Computed values

DFT (r2SCAN) predicts that orthorhombic ordered Hf₀.₅Ti₀.₅O₂ (P2₁2₁2) (remark: signs depend on the cell's orientation) has a Pockels coefficient r41 of 10.9 pm/V, a Pockels coefficient r52 of 9.39 pm/V and a Pockels coefficient r63 of 1.00 pm/V. PBEsol+U gives monoclinic MgMnTi(PO₄)₃ (Cc) (remark: signs depend on the cell's orientation) a piezoelectric coefficient e31 of 0.19 C/m2, a piezoelectric coefficient e32 of -0.05 C/m2, a piezoelectric coefficient e33 of 0.18 C/m2 and a piezoelectric coefficient e35 of -0.04 C/m2.